rev-vdW-DF2//r2SCAN+rVV10 gives the etch step H(g) → H (on the site's own Si), with the surface's Si-Si (the named bond) parted, which frees SiH2(OH)2 (the first reaction of H• near the Si-Si back bond of (*Si)SiH(OH)2) on H-terminated Si(111) with one H per top-layer Si atom (surface area of 1.15 nm² per cell) (remark: r2SCAN+rVV10 missed its lab check on barriers; another bond may react more easily; semilocal DFT tends to lower or remove radicals' barriers) a forward activation barrier starting from the adsorbed reactant of 0.04 eV, an energy of the TS referenced to the separated reactants of -0.01 eV and an overall barrier (largest rise from any state to a later one) of 0.04 eV.
HSE06 on r2SCAN geometries predicts that a Ga atom (bonded to 4 O; 3.85 Å from the defect) at interstitial H (charge -1; as a hydroxyl; nearest metals In at 2.6 Å, Zn at 2.6 Å, Ga at 2.7 Å, Ga at 2.8 Å and In at 3.0 Å) in amorphous InGaZnO4 (remark: such values missed their lab check; a learned potential made the glass; metals trap two of the electrons, and in HSE06 such forms are almost never as stable as charge +1; includes a lasting rearrangement of the glass) has a gallium-71 quadrupolar coupling C_Q of 18.2 MHz.
HSE predicts that a near-interface Ga dangling bond backed by three N, Si3N4 on the polar faces of GaN (0.6 Å into the GaN from interface 1, the Ga face, (0001), of GaN against Si3N4, total charge +1, reaction: Ga-H + H on an anion → bare Ga + H2) (remark: one path at one site in one model; not checked against measurements) has an initial state energy (E_IS) with respect to the isolated neutral DB, gaseous H2 and a hole at the GaN valence band edge of -1.63 eV, a saddle-point energy referenced to the lone neutral dangling bond, a free H2 molecule and a hole at the GaN VBM of -1.27 eV and a final-state energy E_FS measured from the separated neutral dangling bond, gas-phase H2 and hole at the top of the GaN valence band of -2.23 eV.
r²SCAN predicts that a Ga atom (bonded to 4 O; 3.82 Å from the defect) at an O vacancy (charge +2; the missing O was bonded to 2 In, 1 Ga and 1 Zn; nearest metals Ga at 2.0 Å, In at 2.1 Å, In at 2.5 Å, Zn at 2.6 Å and Zn at 3.2 Å) in In-Ga-Zn oxide (amorphous, 4:2:3 metal atomic ratio) (remark: not checked against measurements; a learned potential made the glass; without the cell's charged background, about 0.2 eV higher per unit of positive charge; with the core hole its sign may differ) has an initial-state Ga 1s core-level binding energy shift relative to the Ga average in the defect-free film of 0.08 eV and an initial-state Ga 1s core-level binding energy shift relative to the same atom in the defect-free structure of 0.02 eV.
GGA-PBEsol predicts that the band of the scissor of NH2 bonded to two Si (one mode per cell) at the reacting site after the step N-H* + MoF6 → N-MoF5* + HF on β-Si3N4(0001) surface terminated with 6.0 NH2 and 6.0 NH per nm² (in-plane cell area of 1.5 nm²) (remark: not checked against measurements; the product may have lower forms; rough, from few k-points) has a per-cell infrared absorption intensity summed over x and y in the surface plane of 110 km/mol.
r²SCAN predicts that a Zn atom (bonded to 4 O at 1.92 to 2.02 Å) in non-crystalline Ga-Zn oxide of metal composition Ga:Zn = 1:1 (quenched structure 2, no defects) (remark: such values missed their lab check; a learned potential made the glass) has a ⁶⁷Zn quadrupolar coupling constant C_Q of -12.2 MHz and an asymmetry η_Q of the quadrupole coupling tensor of 0.67.
rev-vdW-DF2//r2SCAN+rVV10 gives the reaction Hf(Me2amd)2* + 2 F* → Hf vacancy + HfF2(Me2amd)2(g) (Me2amd = N,N'-dimethylacetamidinate) at a top Hf atom (originally bonded to already come out onto the surface, 6.3 Å from its site, and has 6 F) on fluorinated monoclinic HfO2(-111) surface at a F coverage of 18.3 nm⁻² (rebuilt surface structure, A_cell = 1.31 nm²) (remark: not checked against measurements; includes a rearrangement of the surface; the surface has many rebuilt forms, and lower ones may exist; the surface is metastable, as it has a lower form) an energy cost of releasing the etch product from the surface into the gas phase of 3.41 eV.
r2SCAN with HSE06 band edges predicts that a Ni_i center in cubic GaAs (remark: a lower state may be missing) has a zero-phonon energy for electron capture at a centre of charge +1 of 1.04 eV, a lattice relaxation energy for electron capture by the +1 charge state of 0.13 eV, a mean phonon energy E_ph for capture of an electron by the +1 charge state of 24 meV, a lower bound on the HR factor for electron capture at charge +1 of 5.4, a classical energy barrier to non-radiative electron capture by the defect in charge state +1 of 1.62 eV and a photoluminescence linewidth at 300 K for recombination of a conduction-band electron with the defect in charge state +1 of 0.20 eV.
r2SCAN-D4//PBE0-D3(BJ) gives the gas-phase reaction Hf(NCO)(NMe2)3 → Hf(NMe2)3 + NCO (remark: not checked against measurements) a bond dissociation energy at 298 K (as an enthalpy) of 534.4 kJ mol⁻¹.
HSE gives the (H_i + N_O) complex in α-quartz SiO2 (lowest formation energy configuration for each q) (remark: the supercell may bias an open shell's anisotropy; not checked against measurements) a lowest principal value of the elastic dipole tensor for q = +1, E_F = E_VBM (positive = expansive) of -0.9 eV, an intermediate principal component of the defect elastic dipole in charge state +1, Fermi energy at the valence-band maximum, positive for a defect that expands the host of 0.0 eV and a maximum eigenvalue of the elastic dipole tensor P_ij for q = +1 and E_F = E_VBM (positive = expansive) of 2.7 eV.
GGA-PBEsol gives w-AlN:Sc with Sc at 33.3% of cation sites, filling adjacent (0001) cation layers successively (relaxed lattice, Al32Sc16N48 simulation cell, single ferroelectric domain) an elastic stiffness coefficient c11 (Voigt notation) of 296 GPa, an elastic stiffness coefficient c12 (Voigt notation) of 125 GPa, an elastic stiffness coefficient c13 (Voigt notation) of 125 GPa, an elastic stiffness coefficient c33 (Voigt notation) of 245 GPa and an elastic stiffness coefficient c44 (Voigt notation) of 69 GPa.
ωB97M-V//r2SCAN+rVV10 gives bis(1-dimethylamino-2-propoxo)copper adsorbed on hydroxylated α-Al2O3(0001), with 15.3 bridging OH per nm² (intact molecule, surface coverage 0.73 nm^-2) (remark: not checked against measurements) an adsorption energy, defined as E(adsorbate/surface) − E(surface) − E(free adsorbate) of -1.63 eV.